With WC, we obtain for FeCoPtNi (space group Pmmm) a density of states within about 0.2 eV of the Fermi level of 0.716 states/eV per atom, a mean Fermi velocity of 3.440 10⁵ m/s, a spin polarisation near the Fermi level of -50.60 % and a largest spin moment on one atom of 2.927 μB.

Calculations on NbMoN2 (space group #156) with LDA yield a theoretical band gap of 0.0 eV.

With PBE, we obtain for Mg6Se5Te (space group P3m1) an elastic Debye temperature of 234.4 K.

With PBEsol, we obtain for ordered Sn0.5Si0.5O2 (space group #216) (remark: without LO-TO splitting) a highest zone-center phonon of 1080 cm⁻¹.